With PET-OMAD-S (machine-learned potential), we obtain for the ordered AlAs$_{0.5}$Sb$_{0.5}$(11$\bar{2}$0) surface in P3m1 (4.2 Å thin film) a surface energy per unit area of 0.56 J/m².

With LDA, we obtain for the Cs$_2$ZrF$_6$(10$\bar{1}$0) surface in P$\bar{3}$m1 (10.7 Å thin film) a surface energy per unit area of 0.24 J/m².